DFT results

Q: What does r²SCAN give for As8 Ni1 Pd3 in No. 148?
A: The average QTAIM charge of Ni is 0.13 e, the average QTAIM charge of Pd is -0.12 e and the average QTAIM charge of As is 0.03 e.

Q: What does r²SCAN give for Cu2 K1 P2 Th1 in No. 164?
A: The average QTAIM charge of K is 0.77 e, the average QTAIM charge of Th is 1.86 e, the average QTAIM charge of Cu is -0.09 e and the average QTAIM charge of P is -1.22 e.

Task: estimate the r2SCAN+rVV10 result for Rb3PrAc2S6 in C2/m.
Answer: average QTAIM charge of Rb 0.80 e, average QTAIM charge of Pr 1.98 e, average QTAIM charge of Ac 2.06 e and average QTAIM charge of S -1.42 e

Q: What does r²SCAN give for O8 S2 Sc1 Tl1 in No. 164?
A: The average QTAIM charge of Tl is 0.90 e, the average QTAIM charge of Sc is 2.24 e, the average QTAIM charge of S is 4.14 e and the average QTAIM charge of O is -1.43 e.

Task: estimate the r²SCAN result for N1 Pd2 Zr4 in No. 227.
Answer: average QTAIM charge of Zr 1.45 e, average QTAIM charge of Pd -1.94 e and average QTAIM charge of N -1.91 e

Task: estimate the r2SCAN+rVV10 result for Ag1 Ga1 Se4 Sn1 in No. 82.
Answer: average QTAIM charge of Ag 0.30 e, average QTAIM charge of Ga 1.06 e, average QTAIM charge of Sn 1.26 e and average QTAIM charge of Se -0.66 e

Task: estimate the r2SCAN+rVV10 result for Ca1 Li2 Te4 Th1 in No. 10.
Answer: average QTAIM charge of Li 0.91 e, average QTAIM charge of Ca 1.46 e, average QTAIM charge of Th 2.06 e and average QTAIM charge of Te -1.33 e

Q: What does r2SCAN+rVV10 give for vulcanite CuTe in Pmmn?
A: The average QTAIM charge of Cu is 0.16 e and the average QTAIM charge of Te is -0.16 e.

Q: What does r2SCAN+U+rVV10 give for Br7 Cr3 Te1 in No. 156?
A: The average QTAIM charge of Cr is 1.36 e, the average QTAIM charge of Te is -0.31 e and the average QTAIM charge of Br is -0.54 e.

Q: What does r2SCAN+rVV10 give for Au1 Ta1 Te5 in No. 63?
A: The average QTAIM charge of Au is -0.32 e, the average QTAIM charge of Ta is 1.42 e and the average QTAIM charge of Te is -0.22 e.

Q: What does r²SCAN give for Y3CF3 in R-3?
A: The average QTAIM charge of Y is 1.83 e, the average QTAIM charge of C is -2.50 e and the average QTAIM charge of F is -0.88 e.

Q: What does r²SCAN give for Al2 Au1 La2 in No. 12?
A: The average QTAIM charge of La is 1.28 e, the average QTAIM charge of Au is -2.25 e and the average QTAIM charge of Al is -0.16 e.

Task: estimate the r²SCAN result for Ta4ZnGeC2 in P-6m2.
Answer: average QTAIM charge of Ta 1.42 e, average QTAIM charge of Zn -0.65 e, average QTAIM charge of Ge -0.98 e and average QTAIM charge of C -2.03 e

Q: What does r2SCAN+rVV10 give for C19H19FeN in No. 4?
A: The average QTAIM charge of N is -1.24 e, the average QTAIM charge of H is 0.06 e, the average QTAIM charge of Fe is 0.84 e and the average QTAIM charge of C is -0.04 e.

Task: estimate the r²SCAN result for Ir1 La2 Sn1 in No. 11.
Answer: average QTAIM charge of La 1.38 e, average QTAIM charge of Ir -1.79 e and average QTAIM charge of Sn -0.96 e

Task: estimate the r²SCAN result for Ag1 Ba4 Ir1 in No. 15.
Answer: average QTAIM charge of Ba 0.96 e, average QTAIM charge of Ir -2.24 e and average QTAIM charge of Ag -1.60 e

Q: What does r²SCAN give for Au4 Na4 Rb3 in No. 71?
A: The average QTAIM charge of Rb is 0.70 e, the average QTAIM charge of Na is 0.74 e and the average QTAIM charge of Au is -1.27 e.

Task: estimate the r²SCAN result for As2 Cu3 K3 in No. 166.
Answer: average QTAIM charge of K 0.76 e, average QTAIM charge of Cu -0.04 e and average QTAIM charge of As -1.08 e

Q: What does r²SCAN give for Fe1 Ni1 Sb2 Zr2 in No. 122?
A: The average QTAIM charge of Zr is 1.49 e, the average QTAIM charge of Fe is -0.81 e, the average QTAIM charge of Ni is -0.89 e and the average QTAIM charge of Sb is -0.64 e.

Task: estimate the r²SCAN result for Na2ScInS4 in P2/m.
Answer: average QTAIM charge of Na 0.86 e, average QTAIM charge of Sc 1.91 e, average QTAIM charge of In 1.47 e and average QTAIM charge of S -1.28 e

Q: What does r²SCAN give for Au6ZnGe in I4/mmm?
A: The average QTAIM charge of Au is -0.20 e, the average QTAIM charge of Zn is 0.69 e and the average QTAIM charge of Ge is 0.52 e.

Task: estimate the r²SCAN result for RbCmW2O8 in No. 15.
Answer: average QTAIM charge of Rb 0.88 e, Bader partial charge averaged over Cm sites 2.24 e, average QTAIM charge of W 3.07 e and average QTAIM charge of O -1.16 e

Q: What does r2SCAN+rVV10 give for C10H20N4O4S in P-1?
A: The average QTAIM charge of C is 0.61 e, the average QTAIM charge of H is 0.22 e, the average QTAIM charge of O is -1.27 e, the average QTAIM charge of N is -1.33 e and the average QTAIM charge of S is -0.04 e.

Task: estimate the r2SCAN+U result for Ba2 Cu2 O6 Sb1 in No. 12.
Answer: average QTAIM charge of Ba 1.58 e, average QTAIM charge of Cu 0.82 e, average QTAIM charge of Sb 3.01 e and average QTAIM charge of O -1.30 e

Task: estimate the r2SCAN+U+rVV10 result for Cl2 Cu1 H6 N2 in No. 63.
Answer: average QTAIM charge of Cu 1.07 e, average QTAIM charge of N -1.15 e, average QTAIM charge of H 0.43 e and average QTAIM charge of Cl -0.68 e

Task: estimate the r²SCAN result for C1 Ca2 Fe2 Si2 in No. 12.
Answer: average QTAIM charge of Ca 1.38 e, average QTAIM charge of Fe -0.13 e, average QTAIM charge of Si -0.62 e and average QTAIM charge of C -1.26 e

Task: estimate the r2SCAN+rVV10 result for Ag2 Cl4 Cs1 Na1 in No. 23.
Answer: average QTAIM charge of Cs 0.85 e, average QTAIM charge of Na 0.88 e, average QTAIM charge of Ag 0.52 e and average QTAIM charge of Cl -0.69 e

Task: estimate the r2SCAN+rVV10 result for Bi2 C1 La4 in No. 11.
Answer: average QTAIM charge of La 1.31 e, average QTAIM charge of C -1.83 e and average QTAIM charge of Bi -1.70 e

Task: estimate the r2SCAN+U+rVV10 result for Cl6 Ni1 Sn1 in No. 163.
Answer: average QTAIM charge of Ni 1.17 e, average QTAIM charge of Sn 2.13 e and average QTAIM charge of Cl -0.55 e

Task: estimate the r²SCAN result for Ga1 Ge3 Pt4 Y2 in No. 115.
Answer: average QTAIM charge of Y 1.83 e, average QTAIM charge of Pt -1.25 e, average QTAIM charge of Ga 0.52 e and average QTAIM charge of Ge 0.28 e

Q: What does r2SCAN+rVV10 give for Cl1 Na1 O3 U1 in No. 11?
A: The average QTAIM charge of Na is 0.90 e, the average QTAIM charge of U is 2.97 e, the average QTAIM charge of O is -1.06 e and the average QTAIM charge of Cl is -0.68 e.

Task: estimate the r2SCAN+rVV10 result for Ba2 Se5 Zn1 Zr1 in No. 36.
Answer: average QTAIM charge of Ba 1.44 e, average QTAIM charge of Zn 0.78 e, average QTAIM charge of Zr 2.07 e and average QTAIM charge of Se -1.15 e